Simulation summary

AlN (P6<sub>3</sub>mc, #186), ordered substitutional alloy with Si occupying 1/8 of the N sites, wurtzite, charge-neutral Al<sub>8</sub>N<sub>7</sub>Si supercell, space group P3m1, (10-10)[-12-10] shear, other stress components relaxed | r²SCAN | strain perpendicular to the slip plane at a shear strain of 21%: 1.3 % | strain perpendicular to the slip plane at a shear strain of 24.5%: 1.7 % | strain perpendicular to the slip plane at a shear strain of 26.6%: 2.0 % | strain perpendicular to the slip plane at a shear strain of 27.4%: 2.0 % | strain perpendicular to the slip plane at a shear strain of 28%: 2.1 % | strain perpendicular to the slip plane at a shear strain of 28.9%: 2.2 %
Ta (Im-3m), in shear on (112) along [-1-11], other stresses relaxed | r²SCAN (remark: past the first instability in r2SCAN) | strain perpendicular to the slip plane at a shear strain of 17.5%: 0.9 % | strain perpendicular to the slip plane at a shear strain of 19.1%: 1.0 % | strain perpendicular to the slip plane at a shear strain of 21%: 1.2 % | strain perpendicular to the slip plane at a shear strain of 24.5%: 1.5 %
Ir (Fm-3m, #225), under (111)[11-2] shear, all other stress components relaxed | r²SCAN (remark: past the first instability in r2SCAN) | strain perpendicular to the slip plane at a shear strain of 12.2%: 1.2 % | strain perpendicular to the slip plane at a shear strain of 14%: 1.6 % | strain perpendicular to the slip plane at a shear strain of 15%: 1.9 % | strain perpendicular to the slip plane at a shear strain of 17.5%: 2.5 %
CoSi<sub>2</sub> (Fm-3m, #225), fluorite structure, equibiaxial tensile strain in the (111) plane, relaxed along the plane normal | r²SCAN (remark: past the first instability in r2SCAN) | out-of-plane strain at 6% biaxial strain: -3.5 % | out-of-plane strain at 8% biaxial strain: -4.3 % | out-of-plane strain at 10% biaxial strain: -5.0 % | out-of-plane strain at 12% biaxial strain: -5.5 % | out-of-plane strain at 14% biaxial strain: -5.8 % | out-of-plane strain at 16% biaxial strain: -6.3 %
W (Im-3m, #229), sheared along [-1-11] on the (112) plane with hydrostatic pressure held at 4 GPa, remaining stresses relaxed, stress and strain referenced to the hydrostatically compressed crystal | r²SCAN | strain perpendicular to the slip plane at a shear strain of 19.2%: 1.8 % | strain perpendicular to the slip plane at a shear strain of 21%: 2.0 %
TiN (Fm-3m), in shear on (110) along [1-10], other stresses relaxed | r²SCAN | strain perpendicular to the slip plane at a shear strain of 1.4%: 0.0 % | strain perpendicular to the slip plane at a shear strain of 3.5%: 0.2 % | strain perpendicular to the slip plane at a shear strain of 7%: 0.6 % | strain perpendicular to the slip plane at a shear strain of 10.5%: 1.5 %
TaN (P-6m2, #187), WC-type phase, under pure shear stress on (11-22) along [11-2-3] | r²SCAN | strain perpendicular to the slip plane at a shear strain of 21%: 5.1 % | strain perpendicular to the slip plane at a shear strain of 24.5%: 7.2 % | strain perpendicular to the slip plane at a shear strain of 28%: 10.3 %
Si<sub>3</sub>N<sub>4</sub> (P6<sub>3</sub>/m, #176), β-Si<sub>3</sub>N<sub>4</sub> structure, (01-10)[0001] shear, other stress components relaxed | r²SCAN | strain perpendicular to the slip plane at a shear strain of 1.4%: 0.0 % | strain perpendicular to the slip plane at a shear strain of 3.5%: 0.0 % | strain perpendicular to the slip plane at a shear strain of 7%: 0.0 % | strain perpendicular to the slip plane at a shear strain of 10.5%: -0.1 % | strain perpendicular to the slip plane at a shear strain of 14%: -0.2 % | strain perpendicular to the slip plane at a shear strain of 17.5%: -0.3 %
MgO (Fm-3m, #225), under (111)[11-2] shear, all other stress components relaxed | r²SCAN (remark: past the first instability in r2SCAN) | strain perpendicular to the slip plane at a shear strain of 21%: 3.5 % | strain perpendicular to the slip plane at a shear strain of 24.5%: 4.6 % | strain perpendicular to the slip plane at a shear strain of 28%: 5.8 % | strain perpendicular to the slip plane at a shear strain of 31.5%: 7.0 % | strain perpendicular to the slip plane at a shear strain of 35%: 8.3 % | strain perpendicular to the slip plane at a shear strain of 38.5%: 9.6 %
Si (Fd-3m, #227), under (111)[-1-12] shear, all other stress components relaxed | r²SCAN | strain perpendicular to the slip plane at a shear strain of 21%: 1.1 %
RuAl (Pm-3m, #221), under (123)[-1-11] shear, all other stress components relaxed | r²SCAN (remark: past the first instability in r2SCAN) | strain perpendicular to the slip plane at a shear strain of 21%: 3.0 % | strain perpendicular to the slip plane at a shear strain of 24.5%: 3.6 % | strain perpendicular to the slip plane at a shear strain of 26.2%: 4.0 % | strain perpendicular to the slip plane at a shear strain of 28%: 4.4 %
CaF2 (Fm-3m), fluorite-type structure, in shear on (111) along [11-2], other stresses relaxed | r²SCAN (remark: past the first instability in r2SCAN) | strain perpendicular to the slip plane at a shear strain of 28%: 0.5 %
NiAl (Pm-3m, #221), under equibiaxial tensile strain in the (111) plane, relaxed along the normal | r²SCAN (remark: past the first instability in r2SCAN) | out-of-plane strain at 10% biaxial strain: -3.1 % | out-of-plane strain at 12% biaxial strain: -3.6 % | out-of-plane strain at 14% biaxial strain: -3.9 % | out-of-plane strain at 16% biaxial strain: -4.2 % | out-of-plane strain at 18% biaxial strain: -4.5 % | out-of-plane strain at 20% biaxial strain: -4.7 %
SiC (P6<sub>3</sub>mc, #186), 4H polytype, (11-20) biaxial tension, equal in-plane strains, zero stress normal to the plane | r²SCAN | out-of-plane strain at 12% biaxial strain: -1.4 % | out-of-plane strain at 14% biaxial strain: -1.4 % | out-of-plane strain at 16% biaxial strain: -1.4 % | out-of-plane strain at 18% biaxial strain: -1.3 % | out-of-plane strain at 20% biaxial strain: -1.3 %
Ga<sub>2</sub>O<sub>3</sub> (C2/m, #12), β-Ga2O3 type, a > c > b, monoclinic angle 104°, pure shear stress on the (100) plane in the [011] direction | r²SCAN | strain perpendicular to the slip plane at a shear strain of 1.4%: 0.1 % | strain perpendicular to the slip plane at a shear strain of 3.5%: 0.3 % | strain perpendicular to the slip plane at a shear strain of 7%: 0.8 % | strain perpendicular to the slip plane at a shear strain of 10.5%: 1.4 % | strain perpendicular to the slip plane at a shear strain of 14%: 2.3 % | strain perpendicular to the slip plane at a shear strain of 17.5%: 3.4 %
NiSi (Pnma, #62), structure type MnP, b < a < c, biaxial tension with ε<sub>xx</sub> = ε<sub>yy</sub> and σ<sub>zz</sub> = 0, z ⊥ (001) | r²SCAN | out-of-plane strain at 14% biaxial strain: -17.2 %